Computed values

Na2AuCoO4 (space group Amm2), (010) surface, 5.4 Å film
functional: HSE06
remark: not the ground state
EA: 3.18 eV

CoPt2Ni3 (space group P3m1)
functional: PBEsol
cell length a: 2.625 Å
lattice parameter c: 12.37 Å
volumetric mass density: 14.07 g cm⁻³
avg. NN distance rNN: 2.526 Å
min. internuclear distance: 2.432 Å